Crystal	Symmetry	Case	Theory	Density of states within about 0.4 eV of the Fermi level [states/eV per atom]
ordered Sn0.25Ge0.75	Pmn21, no. 31	-	rSCAN	0.060
HfZrS2TeSe	P3m1, no. 156	superlattice period 2 + 2	LDA (VWN)	0.189
TaWSe4	P-6m2, no. 187	-	DFT-PBE	0.362
Zr2MoWGe4Si4	Pmm2, no. 25	superlattice period 1 + 1	r²SCAN+SOC	0.349